Calculated properties

Crystal, Space group, System, Theory, Remark, Effective mass of electrons [m_0]
LaNbN2Cl2, R3m, -, optB88-vdW, -, 1.64
rhombohedral chromium(III) chloride, -, "two-dimensional crystal, 2 layers thick", rev-vdW-DF2, doubtful, 5.43
Hf2SnSiO8, I-4m2, -, PBE, -, 0.57
boron nitride, Fmm2, "two-dimensional crystal, 4 layers thick", LDA, -, 0.41
InGaSSe, P3m1, "two-dimensional crystal, 4 layers thick", PBE+D3, -, 0.17
BiSbSe2Te, P2/m, -, PBE+D3(BJ), -, 0.11
InGaS2, P3m1, -, LDA, -, 0.14
Tl3AsSe2S, Cm, -, PBEsol, -, 0.30
Li2Ag2SO, Immm, -, PBEsol, -, 0.34
cobalt(III) oxide, R-3c, -, PBEsol, -, 3.28
Cd2Hg2MgZn3Se8, Cm, -, LDA, -, 0.04
Sc2AlInN4, Pmm2, -, PBE, -, 0.58